DFT results

formula & symmetry & system & method & remark & result \\
\hline
Cu$_3$AuPd$_4$ & P4/mmm & - & HSE12s & - & mean density of states in a window of roughly ±0.4 eV centred on E$_F$ 0.346 states/eV per atom \\
MgMn2Cl6 & C2/m & sheet, 1 layer & HSE06 & not the ground state & electron affinity (EA) 3.05 eV \\